First-principles data

## lead telluride (PbTe) in Fm$\bar{3}$m, cubic, cleavage along the (111) plane, fracture surfaces ending in Te and Pb layers respectively, originally 1.89 Å apart
r2SCAN meta-GGA results
largest atomic magnetic moment (at a rigid opening of 3.6 Å): 0.16 μB

## cobalt (Co) in Fm$\bar{3}$m, cubic, freestanding nanowire (growth direction [111], diameter 0.47 nm), 10 atoms per unit cell
RPBE on rescaled PBEsol geometries results
remark: partly reconstructed from the ideal cut; a lower magnetic state may have been missed
largest atomic magnetic moment: 1.93 μB
lowest atomic magnetic moment (negative if opposed to the largest): 1.86 μB
net sum of the atomic magnetic moments (per 10-atom cell): 19.00 μB

## Ni in Fm-3m, free-standing 3 nm thick (111) film, 15 atomic layers
r2SCAN on rescaled PBEsol geometries results
largest atomic magnetic moment: 0.79 μB
lowest atomic magnetic moment (negative if opposed to the largest): 0.72 μB
net sum of the atomic magnetic moments (per 15-atom cell): 11.15 μB

## Ta in Im-3m, free-standing 1.97 nm diameter [111] nanowire, 48 atoms per repeat
r2SCAN meta-GGA results
remark: its moments are unsure; another spin state competes
largest atomic magnetic moment: 0.00 μB

## tantalum nitride (TaN) in Fm$\bar{3}$m, cubic, unsupported (110) film with a thickness of 0.47 nm, made, number of atomic layers N = 3
r2SCAN meta-GGA results
remark: magnetic here, unlike the bulk, perhaps spuriously; functionals differ widely on its moments; another spin state competes
largest atomic magnetic moment: 0.12 μB
lowest atomic magnetic moment (negative if opposed to the largest): 0.00 μB
net sum of the atomic magnetic moments (per 6-atom cell): 0.24 μB

## titanium trialuminide (Al$_3$Ti) in I4/mmm, tetragonal, freestanding nanowire (growth direction [110], diameter 0.47 nm), tI8 D0₂₂ lattice, 6 atoms per period along the axis, as Al$_4$Ti$_2$
RPBE on rescaled r2SCAN geometries results
remark: partly reconstructed from the ideal cut
largest atomic magnetic moment: 1.26 μB
lowest atomic magnetic moment (negative if opposed to the largest): 0.00 μB
net sum of the atomic magnetic moments (per 6-atom cell): 2.62 μB

## triniobium aluminide (Nb$_3$Al) in Pm$\bar{3}$n, cubic, freestanding nanowire (growth direction [100], diameter 0.59 nm), wire stoichiometry Al$_2$Nb$_6$, 8 atoms in the 1D unit cell
RPBE on rescaled r2SCAN geometries results
remark: functionals differ widely on its moments
largest atomic magnetic moment: 0.25 μB
lowest atomic magnetic moment (negative if opposed to the largest): -0.02 μB
net sum of the atomic magnetic moments (per 8-atom cell): 0.50 μB

## copper (Cu) in Fm$\bar{3}$m, cubic, cleavage fracture on a (111) plane decorated with Mn_Cu substitutional defects, Mn coverage 9.04 atoms nm⁻² or 1 per 2 primitive 1×1 cells, no net cell charge, cleavage through a 2.06 Å interlayer gap
r2SCAN meta-GGA results
largest atomic magnetic moment (at a rigid opening of 0.25 Å): 3.67 μB
largest atomic magnetic moment (at a rigid opening of 0.45 Å): 3.70 μB
largest atomic magnetic moment (at a rigid opening of 0.49 Å): 3.70 μB
largest atomic magnetic moment (at a rigid opening of 0.65 Å): 3.72 μB
largest atomic magnetic moment (at a rigid opening of 0.9 Å): 3.73 μB
largest atomic magnetic moment (at a rigid opening of 1.4 Å): 3.75 μB

## cobalt disilicide (CoSi$_2$) in Fm$\bar{3}$m, cubic, cleavage fracture on a (111) plane decorated with Cr_Co substitutional defects, fluorite-type structure, 2.05 Cr per nm² (1 per 4 primitive surface cells), charge-neutral cell, cleaved between atomic planes 1.53 Å apart, Si-terminated on both sides
r2SCAN meta-GGA results
largest atomic magnetic moment (at a rigid opening of 0.25 Å): 1.95 μB
largest atomic magnetic moment (at a rigid opening of 0.45 Å): 2.04 μB
largest atomic magnetic moment (at a rigid opening of 0.65 Å): 2.07 μB
largest atomic magnetic moment (at a rigid opening of 0.9 Å): 2.08 μB
largest atomic magnetic moment (at a rigid opening of 1.4 Å): 2.06 μB
largest atomic magnetic moment (at a rigid opening of 2.2 Å): 2.12 μB

## cobalt monosilicide (CoSi) in P2$_1$3, cubic, unsupported (100) film with a thickness of 1.75 nm, made, thickness 32 atomic layers, each face terminated by Co and Si and cut 0.87 Å above the subsurface Co/Si layer, ordered O adatoms on the top face only, areal density 5.2 nm⁻²
RPBE on rescaled r2SCAN geometries results
largest atomic magnetic moment: 0.72 μB
lowest atomic magnetic moment (negative if opposed to the largest): -0.02 μB
net sum of the atomic magnetic moments (per 33-atom cell): 1.80 μB

## Al2Sc in Fd-3m, free-standing 0.8 nm diameter [110] nanowire, 15 atoms per repeat, as Al10Sc5
r2SCAN meta-GGA results
remark: magnetic here, unlike the bulk, perhaps spuriously
largest atomic magnetic moment: 0.49 μB
lowest atomic magnetic moment (negative if opposed to the largest): -0.01 μB
net sum of the atomic magnetic moments (per 15-atom cell): 1.68 μB

## silver (Ag) in Fm$\bar{3}$m, cubic, unsupported (111) film with a thickness of 0.71 nm, made, slab of 3 atomic layers, ordered N adlayer (6.9 atoms/nm²) on the top surface
r2SCAN meta-GGA results
remark: magnetic here, unlike the bulk, perhaps spuriously; the adsorbed layer is unstable against desorbing as molecules
largest atomic magnetic moment: 0.06 μB
lowest atomic magnetic moment (negative if opposed to the largest): 0.00 μB
net sum of the atomic magnetic moments (per 7-atom cell): 0.07 μB

## trimolybdenum silicide (Mo$_3$Si) in Pm$\bar{3}$n, cubic, freestanding nanowire (growth direction [100], diameter 0.96 nm), wire stoichiometry Mo$_{18}$Si$_6$, 24 atoms in the 1D unit cell
r2SCAN meta-GGA results
remark: magnetic here, unlike the bulk, perhaps spuriously
largest atomic magnetic moment: 0.43 μB
lowest atomic magnetic moment (negative if opposed to the largest): -0.07 μB
net sum of the atomic magnetic moments (per 24-atom cell): 1.82 μB

## niobium disilicide (NbSi$_2$) in P6$_2$22, hexagonal, freestanding nanowire (growth direction [2$\bar{1}$$\bar{1}$0], diameter 0.59 nm), wire stoichiometry Nb$_3$Si$_6$, 9 atoms in the 1D unit cell
RPBE on rescaled r2SCAN geometries results
remark: partly reconstructed from the ideal cut; functionals differ widely on its moments
largest atomic magnetic moment: 0.00 μB

## NbAs in I41md, free-standing 1.13 nm thick (112) film, 10 atomic layers, unlike faces with the top one Nb-terminated, with 3.2 N atoms/nm² adsorbed in an ordered layer on the top face
PBEsol on rescaled r2SCAN geometries results
remark: functionals differ widely on its moments
largest atomic magnetic moment: 0.00 μB